Calculated properties

According to PBEsol at r2SCAN's lattice, a vacancy–Al defect pair (V_Zn–Al_Zn) in sphalerite zinc selenide (defect charge -1, Cs point symmetry) has a mean distance from Al to 4 Se neighbours (for the defect's Al, 64-site cell, one k-point) of 2.429 Å.